Simulation summary

formula & symmetry & case & theory & work function Φ [eV] & experimental value \\
\hline
Ti2VB8 & C2/m & (001) surface & r2SCAN meta-GGA & 6.40 & - \\
(010)-oriented Mn₂Os₃Si surface & Cmcm, orthorhombic & - & r2SCAN meta-GGA & 4.82 & - \\
(10-11)-oriented Sc₂WRe₃ surface & P6₃/mmc, hexagonal & - & r2SCAN meta-GGA & 3.43 & - \\
(041)-oriented Nd₂Ni₂In surface & Cmmm, orthorhombic & spin-paired calculation & r2SCAN meta-GGA & 3.22 & - \\
(20-21)-oriented TaN surface & P6₃/mmc, hexagonal & - & r2SCAN meta-GGA & 4.05 & TaN (phase not stated): work function 4.3 eV (film, approximate, gate metal) \\
(110)-oriented Mg₂Ta₂Mo₃N₈ surface & Cmc2₁, orthorhombic & - & GGA-PBEsol & 3.62 & - \\
(110)-oriented ordered In₀.₅Al₀.₅Se surface & I4/mcm, tetragonal & - & r2SCAN+rVV10 & 4.63 & - \\
(2-1-12)-oriented Mn₄FeGe₃ surface & P-31m, trigonal & - & r2SCAN meta-GGA & 4.30 & - \\
(110)-oriented Cr₃O₅ surface & Cmcm, orthorhombic & - & r2SCAN meta-GGA & 4.86 & - \\
(110)-oriented VS₂ surface & I-4m2, tetragonal & - & r2SCAN meta-GGA & 5.70 & - \\
(10-14)-oriented Co₅Ge surface & P-3m1, trigonal & - & r2SCAN meta-GGA & 4.56 & - \\
KCo4Ga5 & P4/nmm & (001) surface & r2SCAN+rVV10 & 2.61 & - \\